First-principles data

- FeSi2 (iron disilicide) in #12: optB88-vdW (remark: doubtful: it includes the strain energy of another functional's geometry) ΔE relative to Cmce 91.69 meV/atom
- Br (elemental bromine) in #139: LDA (remark: doubtful) ΔE relative to Cmce 100.5 meV/atom
- CuO (copper(II) oxide) in #129: SevenNet-0 (machine-learned potential) (remark: doubtful: it includes the strain energy of another functional's geometry) ΔE relative to Cmce 39.74 meV/atom
- CSe2 (carbon diselenide) in #194: RPA@r²SCAN ΔE relative to Cmce 1005 meV/atom